Calculated properties

zinc-blende GaP [F-43m], interstitial H, net spin 0 μB at charge +1 and 1 μB at charge 0, in a metastable form at charge +1 | HISS (remark: one charge is never the lowest (negative U); this method missed its lab check) | transition level ε(+/0) measured from the VBM 1.42 eV | transition level ε(+/0) measured down from the CBM 1.12 eV
single-layer WS2 with an amorphous HfO2 overlayer, O atom (bonded to 2 Hf at 1.92 to 1.98 Å with an angle of 116°; 2.4 Å from the defect's centre; 1.2 Å into the amorphous HfO2 from the interface) at an O vacancy (charge +1; spin moment 1 μB; 3.2 Å into the amorphous HfO2 from the interface) in a stack | r2SCAN ΔSCF on HSE06+D3(BJ) geometries (remark: atoms' shifts narrowly missed their lab check; one small model of the interface; the mean of any spin-split line) | EB − ⟨EB⟩ for O 1s (average taken inside the amorphous HfO2 without the defect) -0.43 eV
α-quartz SiO2(10-10) carrying 7.6 nm⁻² of vicinal silanols, C atom (in C5H16NSi, which has no bond to the surface; bonded to 3 H and Si; C-Si 1.86 Å) of reacted SiMe3(NMe2) (turned into C5H16NSi (with H from the slab, with no bond to the surface)), coverage 0.76 per nm² | HSE06 ΔSCF on r2SCAN+rVV10 geometries (remark: its lab check passed, but had no case like this; other products may be lower) | BE(C 1s) relative to E_vac of the surface prior to adsorption (single-line experimental calibration) 291.05 eV
ferroelectric Pca21-phase Hf0.5Zr0.5O2 with uncompensated V_O (1.56% of O sites), (111) film at -2% biaxial strain, one quasi-random Hf16Zr16O63 cell, uniform polarization reversal through the tetragonal structure | r2SCAN+rVV10 (remark: not checked against measurements) | energy barrier for polarization reversal 54.2 meV per formula unit | total energy change on polarization reversal with the dopant configuration frozen 2.4 meV per formula unit | half of the polarisation reversal 2P_s along the c-axis 59.0 μC/cm2 | Ps (⊥ film plane) 35.3 μC/cm2
sapphire (alumina), Mg-N pair (Mg_Al–N_O), in its lowest form at each charge | HSE (remark: not checked against measurements) | relaxation volume ΔV_rel of the 0 charge state 7.3 Å³
amorphous phase of In-Ga-Zn-O with 3:1:1 cation stoichiometry, O atom (neighbours In at 2.11 Å (which has 5 O), In at 2.16 Å (5 O), In at 2.26 Å (5 O), In at 2.52 Å (6 O)), defect-free, quenched sample 8 | LAK ΔSCF on r2SCAN geometries (remark: not checked against measurements; a learned potential made the glass) | XPS chemical shift ΔEb of the O 1s level relative to its mean in the defect-free film 0.00 eV
(2×1)-reconstructed silicon (100) surface with one chlorine atom bonded to each dimer atom, one impact of a neutral 5 eV Cl atom, incident along the normal, on a line that passes 1.91 Å from Si 1.2 Å below the top and 0.14 Å from Si 2.5 Å below the top, slab at 0 K | RPBE on r2SCAN geometries (remark: not checked against measurements; one trajectory, not a mean) | permanent energy change from the Cl impact (relaxed slab with the Cl and any ejected species at rest, vs. untouched slab and free projectile) -0.70 eV
a-Ga-Zn-O (cation ratio Ga:Zn = 1:2), Ga atom (bonded to 5 O; 3.71 Å from the defect) at interstitial H (charge -1; as a hydroxyl; nearest metals Zn at 2.5 Å, Ga at 2.5 Å, Zn at 2.6 Å, Ga at 2.7 Å and Zn at 2.8 Å) | LAK on r2SCAN geometries (remark: such values missed their lab check; a learned potential made the glass; it may ionize in a larger cell; metals trap two of the electrons, and in HSE06 such forms are almost never as stable as charge +1; the sign means little, as η is near 1) | ⁷¹Ga quadrupolar coupling constant C_Q 29.1 MHz
Sc_Ni substitutional defect 3.8 Å beneath the Ni-terminated (100) surface of δ-Ni2Si, axes b < a < c | r2SCAN+rVV10 on rescaled rev-vdW-DF2 geometries (remark: the same calculation in rev-vdW-DF2 missed its lab check on pure metals; the clean slab may be magnetic; a whole plane shifted sideways, so it may depend on the slab's size) | reaction energy for substituting Sc for Ni, consuming solid Sc and forming ferromagnetic solid Ni 0.94 eV
surface reaction SiBr* + H* → HBr* + Si* on the Si-terminated Mo5Si3(110) surface | rev-vdW-DF2 (remark: this method missed its lab check) | Ea relative to separately adsorbed reactants 1.87 eV
w-aluminum nitride, Sr on the Al site (Sr_Al), charge 0, spin 1/2, about Cs symmetry, nucleus: Sr with 5 N at 2.28 to 2.95 Å, part of the defect, 2.28 Å from the atom with the most spin | DD-PBE0 on HSE06 geometries | CQ(⁸⁷Sr) 64.6 MHz | ∫(ρ↑ − ρ↓) dV over the atom's Voronoi cell 0.054 electrons
bond-breaking step HCOOH* → CHOH* + oxygen adatom on ruthenium (0001) with a preadsorbed CH2CHCH2 density of 2.9 nm⁻², 1.02 nm² cell | harmonic transition-state theory on RPBE//rev-vdW-DF2 | log10 k_fwd (s⁻¹) at 200 °C 1.7 | log10 k_fwd (s⁻¹) at 300 °C 3.6 | log10 k_fwd (s⁻¹) at 400 °C 4.9
bare W(110), surface W atom (bonded to 10 W, and to 2 C and Mg of the adsorbate; 0.2 Å above the adsorbate-free surface's top heavy atom; one of 2 alike) beside intact adsorbed MgCp2, coverage 0.88 per nm² | RPBE ΔSCF on r2SCAN+rVV10 geometries (remark: its lab check passed, but had no case like this; partly dissociated, with a bond stretched by over 18%) | W 4f7/2 binding energy (referenced to the Fermi level, calibrated to one measured line) 31.29 eV | W 4f7/2 relative binding energy (substrate line set to zero) -0.10 eV
hexagonal La2O3 [P-3m1], Sr on La's site next to interstitial H, charge 0 | r²SCAN | net Bader charge of one lanthanum atom located 3.3 Å from the centre of the defect 2.05 e | net Bader charge of one lanthanum atom located 3.4 Å from the centre of the defect 2.08 e | net Bader charge of one oxygen atom located 3.4 Å from the centre of the defect -1.37 e | net Bader charge of one lanthanum atom located 3.5 Å from the centre of the defect 2.09 e | net Bader charge of one oxygen atom located 3.5 Å from the centre of the defect -1.38 e | net Bader charge of one oxygen atom located 3.8 Å from the centre of the defect -1.37 e
monoclinic zirconia [P21/c], Be on the Zr site (Be_Zr), charge -1, spin 1/2, about C1 symmetry, nucleus: Zr with 7 O at 2.03 to 2.29 Å, 4.25 Å from the atom with the most spin | PBEsol on HSE06 geometries (remark: this charge is never the stable one; the isotropic part is numerically unsure by about 3 MHz; the isotropic part lacks core polarization) | isotropic hyperfine parameter a for zirconium-91 -21.8 MHz
gas-phase reaction Rh(Me-amd)(CO)2 + CH3CH2I → Rh(Me-amd)(C2H5)I(CO)2, Me-amd: N,N'-dimethylacetamidinate | PW6B95-D3(BJ)//ωB97X-D3(BJ) (remark: the same calculation in ωB97M-V missed its lab check on activation energies; backside and radical paths weren't searched) | enthalpy barrier at 298 K with respect to the free reactants on the singlet potential energy surface 148.2 kJ mol⁻¹